First-principles data

formula  symmetry  case  method  remark  spin-up minus spin-down p occupation in the atom's PAW sphere [electrons]
wurtzite ZnO  P63mc  complex formed by Ga at the Zn position and a Zn vacancy defect, charge +1, spin 1, about Cs symmetry, nucleus: O with 4 Zn at 1.95 to 1.99 Å, 3.02 Å from the atom with the most spin, mean of 2 alike  HSE06  -  0.031
α-quartz SiO2  P3221  interstitial Na, charge 0, spin 1/2, about C1 symmetry, nucleus: O with 2 Si at 1.60 to 1.61 Å, 3.73 Å from the atom with the most spin  HSE06  this charge is never the stable one  0.004
beta-Si3N4  -  complex formed by C at the Si position and a Si vacancy defect, charge 0, spin 1, about C1 symmetry, nucleus: N with 2 Si at 1.63 to 1.64 Å, 2.97 Å from the atom with the most spin  HSE06  the ground state is unsure  0.059
ferroelectric orthorhombic HfO2  -  complex formed by N at the O position and an O vacancy defect, charge 0, spin 1/2, on the O site with 3 Hf at a mean 2.10 Å and the O site with 4 Hf at a mean 2.18 Å, about C1 symmetry, nucleus: O with 3 Hf at 2.06 to 2.15 Å, 2.1 Å from the atom with the most spin  HSE06  the electron may be partly the host's own  0.013
α-Al2O3  R-3c  C on O's site, charge -1, spin 1/2, about C2 symmetry, nucleus: O with 4 Al at 1.85 to 1.96 Å, 2.73 Å from the atom with the most spin, mean of 2 alike  HSE06  -  0.025